- Ca₂Y₇Pd₆ in R3: DFT (r2SCAN) bulk modulus B 65 GPa